Q: What does PBEsol give for intermetallic MnCuZn$_6$ (P4/mmm, tetragonal)?
A: The magnetic moment is 0.38 μB per atom.

Q: What does r2SCAN give for Cd2Mg3S3Se2 (Imm2) (+1.6% biaxial strain in the (010) plane, other dimensions held) (remark: doubtful)?
A: The hole mass (harmonic mean over directions) is 0.558 m_e.

Task: estimate the HISS result for intermetallic ZrGa$_{12}$ (Fm$\bar{3}$m, cubic) (remark: without LO-TO splitting).
Answer: highest zone-center phonon 331 cm⁻¹

Q: What does PBEsol give for a 2D sheet of tin sulfide SnS$_2$ (remark: without LO-TO splitting)?
A: The highest zone-center phonon is 356 cm⁻¹.

Q: What does OFR2 give for intermetallic TiAgAl$_3$ (P3m1, trigonal) (under an applied pressure of 5 GPa)?
A: The volume is 17.0 Å³ per atom.

Task: estimate the rev-vdW-DF2 result for NbV$_2$S$_2$Se$_4$ (P3m1, trigonal) (AFM stacking of FM (11$\bar{2}$0) layers) (remark: doubtful: the cells may differ in a second way, such as a distortion that only some of them made, so their differences needn't come from the stated change).
Answer: density 5.423 g/cm³

Task: estimate the HSE06 result for CsTaAs$_2$O$_8$ (C2/m, monoclinic) (biaxially strained by +0.5% in the (010) plane).
Answer: longest distance from As to its first shell of neighbours 1.705 Å and strain normal to the (010) plane -0.156 %

Task: estimate the DSH result for C$_6$H$_{16}$O$_{14}$ (P$\bar{1}$, triclinic).
Answer: theoretical smallest direct gap 9.614 eV

Q: What does PBEsol give for intermetallic FeCo$_5$Ga$_4$ (P4/mmm, tetragonal) (biaxially strained by +0.8% in the (100) plane)?
A: The density of states within about 0.2 eV of the Fermi level is 0.542 states/eV per atom, the spin polarisation near the Fermi level is 11.79 %, the largest spin moment on one atom is 2.774 μB, the energy relative to the unstrained cell is 0.887 meV/atom and the mean in-plane stress, positive in tension is 1.749 GPa.

Q: What does r2SCAN give for the indium aluminum antimonide InAlSb$_2$ (R3m, rhombohedral) (biaxially strained by +2% in the (0001) plane)?
A: The lowest optical phonon at the zone centre (negative if imaginary) is 42.88 cm⁻¹.

Task: estimate the PBEsol result for the hafnium cobalt silicide Hf$_2$CoSi$_2$ (C2/m, monoclinic) (biaxially strained by +3% in the (001) plane).
Answer: theoretical band gap 0.00 eV

Experiment gives Xe (fcc, Fm-3m) a band gap of 9.3 eV.
Q: What does QSGW give for Xe (Im$\bar{3}$m, cubic)?
A: The theoretical smallest direct gap is 10.39 eV and the median energy of the optical transitions is 14.26 eV.

Task: estimate the mBEEF result for the magnesium silver scandium selenide MgAgScSe$_3$ (Cm, monoclinic).
Answer: formation energy -1.18 eV per atom

Task: estimate the HSE03 result for intermetallic W$_3$Ag$_2$Ni (P4/mmm, tetragonal).
Answer: lowest optical phonon at the zone centre (negative if imaginary) 60.20 cm⁻¹

Task: estimate the r2SCAN result for intermetallic Mn$_3$Sn (P6$_3$/mmc, hexagonal) (under an applied pressure of 2 GPa) (remark: doubtful).
Answer: volume 16.0 Å³ per atom

Q: What does PET-OMat-S (machine-learned potential) give for Ge3SnSe2Te2 (P4mm) (-1.6% uniaxial strain along [110])?
A: The energy relative to the unstrained cell is 2.855 meV/atom and the uniaxial stress, positive in tension is -2.111 GPa.

Task: estimate the EV93 result for SrCa2As2 (P-3m1).
Answer: theoretical band gap 1.86 eV

Q: What does MACE-MPA-0 (machine-learned potential) give for the molybdenum indium carbide Mo$_2$In$_2$C (P6$_3$/mmc, hexagonal) (biaxially strained by +1% in the (0001) plane)?
A: The energy relative to the unstrained cell is 2.293 meV/atom and the mean in-plane stress, positive in tension is 2.190 GPa.

Task: estimate the optPBE-vdW result for the tantalum niobium selenide Ta$_2$NbSe$_4$ (Pm, monoclinic).
Answer: density of states within about 0.4 eV of the Fermi level 0.428 states/eV per atom

Q: What does PBEsol give for Sc$_6$S$_2$OSe$_6$ (Imm2, orthorhombic) (biaxially strained by -1.2% in the (001) plane)?
A: The energy relative to the unstrained cell is 0.660 meV/atom and the mean in-plane stress, positive in tension is -0.303 GPa.

Q: What does PBEsol give for intermetallic MnPd$_6$In (P4/mmm, tetragonal)?
A: The volume is 14.9 Å³ per atom.

Task: estimate the BEEF-vdW result for the titanium oxide Ti$_9$O$_{17}$ (P$\bar{1}$, triclinic) (biaxially strained by -1% in the (010) plane).
Answer: density of states within about 0.4 eV of the Fermi level 0.526 states/eV per atom

Task: estimate the PBEsol result for calcium titanate-type MgAl$_2$O$_4$ (remark: doubtful).
Answer: hole mass (harmonic mean over directions) 1.150 m_e

Q: What does HSE06 give for CsRb2ReO4 (I-42m)?
A: The theoretical smallest direct gap is 3.240 eV.

Task: estimate the r2SCAN result for Sr$_3$In$_2$Cu$_2$O$_5$Se$_2$ (I4/mmm, tetragonal).
Answer: hole mass (harmonic mean over directions) 0.662 m_e

Q: What does mBJ give for ZrSnSi$_2$O$_8$ (I$\bar{4}$, tetragonal) (biaxially strained by -1.5% in the (001) plane) (remark: doubtful)?
A: The hole mass (harmonic mean over directions) is 2.078 m_e.

Task: estimate the HSE06 result for the lead tin sulfide Pb$_2$SnS$_3$ (Amm2, orthorhombic) (-1% [001] uniaxial strain).
Answer: theoretical band gap 1.22 eV

Q: What does r2SCAN give for KNa4Cl5 (Immm)?
A: The shear modulus (Hill average) is 14.67 GPa, the Young's modulus (Hill average) is 36.77 GPa, the Poisson's ratio (Hill average) is 0.253, the longitudinal speed of sound in a polycrystal is 4.561 km/s and the transverse speed of sound in a polycrystal is 2.622 km/s.

Task: estimate the LDA result for the tungsten tantalum sulfide WTa$_3$S$_8$ (P$\bar{6}$m2, hexagonal) (lattice parameters set to WTa$_3$Se$_8$ values).
Answer: density of states within about 0.4 eV of the Fermi level 0.518 states/eV per atom

Q: What does r2SCAN give for β-Al2TiO5 (Cmcm) (+1.2% biaxial strain in the (001) plane)?
A: The electron effective mass is 2.77 electron masses.

Q: What does rVV10 give for the molybdenum tantalum sulfide Mo$_2$TaS$_6$ (C2/m, monoclinic)?
A: The volume is 19.4 Å³ per atom.

Q: What does PET-OMat-S (machine-learned potential) give for intermetallic Ta$_3$TiMn$_8$W$_4$ (Pm$\bar{3}$m, cubic)?
A: The formation energy is -0.15 eV per atom.